Simulation summary

We ran MACE-MPA-0 (machine-learned potential) on Ti3Ni3Ge2Si [P-6] and found that its lowest optical phonon at the zone centre (negative if imaginary) is 107.3 cm⁻¹.
We ran PET-OMat-S (machine-learned potential) on HfWN₂ [#156] and found that its lowest optical phonon at the zone centre (negative if imaginary) is 101.0 cm⁻¹.